We ran r²SCAN+rVV10//rev-vdW-DF2 on the reaction Ru(C6H6)(chd)* → Ru(cyclo[CCHCHCHCHCH])(chd)* + H* on Ru(0001) precovered with 7.5 NH per nm² (1.59 nm² cell, chd: 1,3-cyclohexadiene) (remark: the same calculation in rev-vdW-DF2 missed its lab check on clean surfaces' barriers; it binds differently on the clean surface) and found that its transition-state energy relative to that on the clean surface, both referenced to the gas phase is 1.23 eV.
We ran r²SCAN+rVV10//rev-vdW-DF2 on Mo(CO)6* + O* → Mo(CO)5* + CO2* on Mo(110) predosed to 4.6 O per nm² (slab cell with a surface area of 1.75 nm²) (remark: the same calculation in rev-vdW-DF2 missed its lab check on clean surfaces' barriers; the barrier may be too high, as the path starts above the reactants' lowest state; the clean surface's cell may differ in width) and found that its transition-state energy relative to that on the clean surface, both referenced to the gas phase is 0.73 eV.
We ran rev-vdW-DF2 on the reaction RhCp(CO)2* → Rh(CO)2* + (Cp)* on Rh(111) precovered with 12.7 H per nm² (slab cell with a surface area of 1.57 nm²) (remark: this method missed its lab check on clean surfaces' barriers; DFT didn't follow the whole path; the clean surface's value is doubtful; it binds differently on the clean surface) and found that its transition-state energy relative to that on the clean surface, both referenced to the gas phase is 0.76 eV.